1. amorphous In-Zn oxide (In:Zn = 1:2), Zn atom (bonded to 4 O; 3.58 Å from the defect) at an O vacancy holding two H (charge +2; as one H on metal and a hydroxyl; the missing O was bonded to 2 In and 2 Zn; nearest metals Zn at 1.9 Å, In at 2.4 Å, Zn at 2.7 Å, In at 2.7 Å and Zn at 3.1 Å): DFT-r2SCAN (remark: not checked against measurements; a learned potential made the glass; without the cell's charged background, about 0.2 eV higher per unit of positive charge; with the core hole its sign may differ) Zn 1s BE shift (initial state only) vs. mean Zn BE of the defect-free film 0.10 eV, initial-state chemical shift of the Zn 1s XPS binding energy from the same atom's defect-free value 0.11 eV
2. a-GaZnO (Ga:Zn = 1:2), Zn atom (bonded to 5 O; 3.04 Å from the defect) at an O vacancy (charge +2; the missing O was bonded to 2 Ga and 1 Zn; nearest metals Zn at 2.8 Å, Ga at 2.9 Å, Ga at 3.0 Å, Zn at 3.0 Å and Ga at 3.3 Å): DFT-r2SCAN (remark: not checked against measurements; a learned potential made the glass; includes a lasting rearrangement of the glass; without the cell's charged background, about 0.2 eV higher per unit of positive charge; with the core hole its sign may differ) Zn 1s BE shift (initial state only) vs. mean Zn BE of the defect-free film -0.03 eV, initial-state chemical shift of the Zn 1s XPS binding energy from the same atom's defect-free value 0.44 eV